When the band of the bend of SiH bonded to three Si (2 modes per cell) at the reacting site after the step SiH2Cl2(g) → SiHCl2* + H* (at the two atoms of one dimer (bare Si and bare Si)) on clean Si(001)-2×1 (2.4 nm² cell) is calculated with rev-vdW-DF2 (remark: the product may have lower forms), the harmonic band position averaged over modes with intensities as weights is 591 cm^-1.
We ran DFT (PBEsol) on the band of the Si-O stretch of OH bonded to Hf and Si (mixed with the motion of the slab's own bonds; one mode per cell) at the reacting site after the step Hf-O-H* + SiCl4 → Hf-O-SiCl3* + HCl (earlier: HfCl4 binds at O-H and loses Cl as HCl, then H2O replaces the grafted group's Cl with OH, releasing HCl (three times)) on (101) surface of α-cristobalite SiO$_{2}$ with 4.9 Q³ silanols/nm² (1.6 nm² cell) (remark: such values missed their lab check in r2SCAN+rVV10; the product may have lower forms) and found that its vibrational frequency in the harmonic approximation is 815 cm^-1.